DFT results

compound & space group & method & result \\
\hline
BiMgF5 & Immm & r2SCAN & electron mass (along a) 0.51 m_e; electron mass (along b) 0.70 m_e; electron mass (along c) 26 m_e \\
lead nickel neptunium oxide (Pb₂NiNpO₈) & Cmmm & r²SCAN+U & sizes of spin moments (with spin-orbit coupling, Ni) 1.70 μB; sizes of spin moments (with spin-orbit coupling, Np) 0.99 μB \\
NaBaAgSnSe4 & I-4 & r²SCAN+rVV10 & field gradient Vzz (Ba) -2.97 ×10²¹ V/m²; field gradient's asymmetry (Ba) 0.00; quadrupole coupling size (Ba) 16.9 MHz; highest NQR line (Ba) 8.47 MHz; field gradient Vzz (Sn) 1.90 ×10²¹ V/m²; field gradient's asymmetry (Sn) 0.00 \\
ScNi3Si2 & C2/m & r2SCAN & mean Bader charge (Sc) 1.64 e; mean Bader charge (Ni) -0.58 e; mean Bader charge (Si) 0.05 e \\
zirconium titanium carbide (ZrTiC) & C2/m & r2SCAN & states at the Fermi level per eV per atom of its element (Zr 4d) 0.72; states at the Fermi level per eV per atom of its element (Ti 3d) 1.00; states at the Fermi level per eV per atom of its element (C 2p) 0.069 \\
CsTiAt₃ & P6₃/mmc & r²SCAN+rVV10 & energy above hull 0.0 meV/atom; density 6.42 g/cm³; formation energy with spin-orbit coupling -0.932 eV/atom \\
ytterbium silicide (Yb₃Si₅) & P-62m & r2SCAN & reflectance (450 nm) 53 %; reflectance (550 nm) 50 %; reflectance (633 nm) 48 %; reflectance (650 nm) 48 % \\
potassium indium telluride (K₂In₂Te₃) & C2/m & r²SCAN+SOC & valence spin splitting 0.00 meV; valence spin splitting coefficient α 0.00 eV Å; conduction spin splitting 0.00 meV; conduction spin splitting coefficient α 0.00 eV Å \\